HSE06@PBE gives a neutral N interstitial in beta-Ge3N4 [P63/m] (28-atom cell) a calculated widest gap near the Fermi level of 1.798 eV, a calculated gap between filled and empty levels of 1.798 eV, a net spin moment of the cell of 1 μB and a largest spin moment on one atom of 0.172 μB.
PBE+D3 predicts that the neutral S vacancy (V$_{\mathrm{S}}$) (site 2 of 6) in Mg$_2$CdZn$_3$S$_6$ [P3m1] (36-atom cell) has a calculated widest gap near the Fermi level of 1.948 eV and a calculated gap between filled and empty levels of 1.948 eV.
DFT (r2SCAN) gives substitutional Hg on the Al site (Hg$_{\mathrm{Al}}$) in In$_2$Ga$_3$AlAs$_6$ [P3m1] (1 in 4) (remark: doubtful: the moment doesn't fit the electron count, so bands are partly filled on this k-mesh) a calculated widest gap near the Fermi level of 0.200 eV and a calculated gap between filled and empty levels of 0.000 eV.
HSE03 gives CdHgSSe [R3m] a calculated widest gap near the Fermi level of 0.625 eV and a calculated gap between filled and empty levels of 0.625 eV.
DFT-PBEsol predicts that substitutional Ga on the Sn site (Ga$_{\mathrm{Sn}}$) (site 1 of 2) in MgCdSn$_2$O$_6$ [R3] (1 in 8) has a calculated widest gap near the Fermi level of 1.731 eV and a calculated gap between filled and empty levels of 0.000 eV.
RPBE gives 2H-SiC [P6$_3$mc] a calculated widest gap near the Fermi level of 2.372 eV and a calculated gap between filled and empty levels of 2.372 eV. As measured, it has a band gap of 3.3 eV (2H, 298 K, indirect, approximate).
PW91 predicts that substitutional Al on the Ge site (Al$_{\mathrm{Ge}}$) in GeSnO$_4$ [Cmmm] (1 in 4) has a calculated widest gap near the Fermi level of 1.206 eV and a calculated gap between filled and empty levels of 0.000 eV.
DFT-PBEsol predicts that wolframite InTaO$_4$ has a calculated widest gap near the Fermi level of 3.335 eV and a calculated gap between filled and empty levels of 3.335 eV.
DFT (LDA) predicts that TiSi2O6 [C222] has a calculated widest gap near the Fermi level of 4.252 eV and a calculated gap between filled and empty levels of 4.252 eV.
PBE0 predicts that Mo$_2$S$_3$Te [P3m1] has a calculated widest gap near the Fermi level of 1.502 eV and a calculated gap between filled and empty levels of 1.502 eV.
DFT-PBEsol gives substitutional Sn on the Al site (Sn$_{\mathrm{Al}}$) (site 2 of 3) in GaAlN$_2$ [Cm] (16.7% Sn) a calculated widest gap near the Fermi level of 2.083 eV and a calculated gap between filled and empty levels of 0.000 eV.
hybrid DFT (HSE06) predicts that Ca$_6$MnN$_5$ [P6$_3$/mcm] has a calculated widest gap near the Fermi level of 2.179 eV, a calculated gap between filled and empty levels of 2.179 eV and a largest spin moment on one atom of 2.023 μB.